Computed values

formula	space group	system	theory	remark	result
Mg4IrPdGe2	No. 187	neutral Pd vacancy defect (VPd), supercell of 32 atoms	optB88-vdW	-	density of states within about 0.4 eV of the Fermi level 0.224 states/eV per atom
ordered Cd0.5Hg0.25Zn0.25Se	No. 38	neutral Se vacancy defect (VSe) (next to 2 Cd and 2 Zn), supercell of 32 atoms	r²SCAN+D4	-	theoretical widest gap near the Fermi level 1.012 eV; theoretical gap between filled and empty levels 1.012 eV
Ba3Si2GeO9	No. 166	-	AM05	-	theoretical band gap 3.46 eV
ordered WS0.5Se1.5	No. 44	neutral native W interstitial (W_i), 24-atom cell, chemical potentials of the pure elements	vdW-DF	doubtful: it includes the strain energy of another functional's geometry	formation energy 5.55 eV
MnFePd2Ni4	No. 25	neutral Fe on the Ni site (FeNi) (site 4 of 4), supercell of 32 atoms	r²SCAN	-	mean outward shift of the defect site's first shell of neighbours 0.016 Å; largest shift of a host atom 0.042 Å
Ta5Fe	P4/mmm	(101) surface, 12.1 Å film	HSE06	doubtful: it includes the strain energy of another functional's geometry	surface energy 2.90 J/m2
(11-20) CaAu2AgAl2 surface	No. 164	slab thickness = 11.1 Å	GGA-PBEsol	-	work function 4.26 eV
hexagonal ZrO	P-62m	Re substituting for Zr (3-fold site), 1 in 18	r²SCAN+rVV10	-	density of states within about 0.4 eV of the Fermi level 0.237 states/eV per atom
HfZrTaS6	No. 156	Bi on the Ta site (BiTa), 1 out of 4	rVV10	-	density of states within about 0.4 eV of the Fermi level 0.224 states/eV per atom
cobalt	No. 225	W substitutional (WCo), 1 out of 27	r²SCAN+rVV10	-	density of states within about 0.4 eV of the Fermi level 0.783 states/eV per atom; spin polarisation near the Fermi level -59.63 %; largest spin moment on one atom 1.963 μB
FrKAu4P2	No. 119	neutral Fr vacancy defect (VFr), 32-atom cell, chemical potentials of the pure elements	r²SCAN	-	formation energy 2.62 eV
Mn5Fe2Ni3	Cmmm	(110) surface, 9.3 Å film	r²SCAN	doubtful: this method may have relaxed the cell to another structure than the given one	work function 4.05 eV